Computed values

At the PET-MAD-S 1.6 (machine-learned potential) level, tetragonal Ag₂CuAlS₄ [I4̄, No. 82] shows an elastic constant C44 of 13.46 GPa and a Poisson's ratio (Hill average) of 0.432. At the PBEsol level, tetragonal Ir₈Li₃HgGe₄ [I4/mmm, No. 139] shows an elastic constant C44 of 60.77 GPa, a Poisson's ratio (Hill average) of 0.328, a longitudinal speed of sound in a polycrystal of 4.184 km/s, a transverse speed of sound in a polycrystal of 2.117 km/s and an elastic Debye temperature of 295.1 K. According to PET-OMAD-S (machine-learned potential), rhombohedral Hg₇Se₅Te₂ [R3m, No. 160] has an elastic constant C44 of 10.35 GPa, a Poisson's ratio (Hill average) of 0.379, a longitudinal speed of sound in a polycrystal of 2.787 km/s, a transverse speed of sound in a polycrystal of 1.230 km/s and an elastic Debye temperature of 132.4 K. According to PBEsol, cubic Fe₈Co₄SiGe₃ [P4̄3m, No. 215] has an elastic constant C44 of 143.0 GPa, a largest spin moment on one atom of 2.706 μB, a Poisson's ratio (Hill average) of 0.326, a longitudinal speed of sound in a polycrystal of 6.358 km/s, a transverse speed of sound in a polycrystal of 3.228 km/s and an elastic Debye temperature of 484.0 K. At the MACE-MPA-0 (machine-learned potential) level, rhombohedral Co₂Pt₂Ni₃ [R3m, No. 160] shows an elastic constant C44 of 78.51 GPa, a Poisson's ratio (Hill average) of 0.310, a longitudinal speed of sound in a polycrystal of 5.091 km/s, a transverse speed of sound in a polycrystal of 2.673 km/s and an elastic Debye temperature of 381.3 K. According to PET-OMat-S (machine-learned potential), tetragonal Cu₂ZnHfS₄ [I4̄, No. 82] has an elastic constant C44 of 28.47 GPa, a Poisson's ratio (Hill average) of 0.369, a longitudinal speed of sound in a polycrystal of 4.468 km/s, a transverse speed of sound in a polycrystal of 2.033 km/s and an elastic Debye temperature of 250.9 K. At the PET-OMAD-S (machine-learned potential) level, tetragonal MgNa₂SnS₄ [P4̄2m, No. 111] shows an elastic constant C44 of 4.73 GPa and a Poisson's ratio (Hill average) of 0.398. According to PBEsol, rhombohedral Na₃Ag₃Bi₂ [R3̄m, No. 166] has an elastic constant C44 of 9.45 GPa, a Poisson's ratio (Hill average) of 0.298, a longitudinal speed of sound in a polycrystal of 2.621 km/s, a transverse speed of sound in a polycrystal of 1.407 km/s, an elastic Debye temperature of 158.5 K and a median energy of the optical transitions of 1.583 eV. According to PET-OMat-S (machine-learned potential), tetragonal FeCoPt₄Ni₄ [P4mm, No. 99] has an elastic constant C44 of 108.8 GPa, a Poisson's ratio (Hill average) of 0.317, a longitudinal speed of sound in a polycrystal of 4.571 km/s, a transverse speed of sound in a polycrystal of 2.364 km/s and an elastic Debye temperature of 335.3 K. At the PET-OMAD-S (machine-learned potential) level, rhombohedral ordered Hg₀.₄Zn₀.₆S [R3m, No. 160] shows an elastic constant C44 of 22.17 GPa, a Poisson's ratio (Hill average) of 0.337, a longitudinal speed of sound in a polycrystal of 4.125 km/s, a transverse speed of sound in a polycrystal of 2.045 km/s and an elastic Debye temperature of 245.8 K. According to PET-MAD-S 1.6+D3(BJ) (machine-learned potential), tetragonal AgIn₂AsS₂ [I4̄m2, No. 119] has an elastic constant C44 of 15.27 GPa, a Poisson's ratio (Hill average) of 0.385, a longitudinal speed of sound in a polycrystal of 3.817 km/s, a transverse speed of sound in a polycrystal of 1.649 km/s and an elastic Debye temperature of 188.7 K. According to PBEsol, cubic ZrRuCoAl [F4̄3m, No. 216] has an elastic constant C44 of 93.24 GPa, a Poisson's ratio (Hill average) of 0.286, a longitudinal speed of sound in a polycrystal of 6.340 km/s, a transverse speed of sound in a polycrystal of 3.470 km/s and an elastic Debye temperature of 474.6 K.